Calculated properties

| crystal | system | method | remark | log10 of the bimolecular rate constant in cm³/(molecule·s) at 100 °C (high-pressure limit) | log10 of the bimolecular rate constant in cm³/(molecule·s) at 200 °C (high-pressure limit) | log10 of the bimolecular rate constant in cm³/(molecule·s) at 300 °C (high-pressure limit) | log10 of the bimolecular rate constant in cm³/(molecule·s) at 400 °C (high-pressure limit) |
|---|---|---|---|---|---|---|---|
| the gas-phase protolysis MoO2(CH3O)Cl + CH3OH → MoO2(CH3O)2 + HCl | - | transition-state theory with Eckart tunneling on ωB97M-V//ωB97X-D3(BJ) | this method missed its lab check on rates | -18.6 | -17.8 | -17.2 | -16.8 |
| gas-phase reaction Al(CH3CH(CH3)O)(CH3)2 + SiCl(OSiH3)3 → Al(CH3)2Cl + Si(OSiH3)3(OCH(CH3)2) | second reactant: a molecular model of a chloride; surface modeled: silica | transition-state theory with Eckart tunneling on r2SCAN-D4//ωB97X-D3(BJ) | not checked against measurements; overstated, as the saddle lies below the reactants | -15.3 | -15.8 | -16.1 | -16.3 |
| PtCl2(CO)2 + PH3 → PtH(PH2)Cl2(CO)2 (gas phase, oxidative addition) | - | transition-state theory with Eckart tunneling on r2SCAN-D4//ωB97X-D3(BJ) | the same calculation in ωB97M-V missed its lab check on rates; may be far slower at low pressure | -31.8 | -27.9 | -25.3 | -23.4 |
| homogeneous gas-phase protolytic reaction between GaHF2 and H2 producing GaH2F and HF | - | transition-state theory with Eckart tunneling on CCSD(T)//ωB97X-D3(BJ) | the same calculation in ωB97M-V missed its lab check on rates; its basis overbinds saddles with such heavy atoms, so the barrier is probably too low | -27.0 | -23.7 | -21.6 | -20.1 |